First-principles data

## Ga2InB3P6 [P3m1]
LDA results
density of states within about 0.4 eV of the Fermi level: 0.276 states/eV per atom

## CoWP [Pnma], under uniaxial strain of -1% in the [010] direction
PBEsol results
density of states within about 0.4 eV of the Fermi level: 0.628 states/eV per atom
energy relative to the unstrained cell: 1.035 meV/atom
uniaxial stress, positive in tension: -2.547 GPa

## ordered Sn₀.₂₅Si₀.₇₅ [P3m1]
r²SCAN+rVV10 results
density of states within about 0.4 eV of the Fermi level: 0.140 states/eV per atom

## In₄Ga₂As₃Sb₃ [Amm2], at p = 6 GPa
PBEsol results
density of states within about 0.4 eV of the Fermi level: 0.314 states/eV per atom